DFT results

Within rev-vdW-DF2, the surface dissociation step CH3C(C)CH2* + * → CH3C(C)CH* + H* on Al/Ru-terminated RuAl(110) (remark: not checked against measurements) is found to have a reaction energy with each species adsorbed separately of -0.04 eV.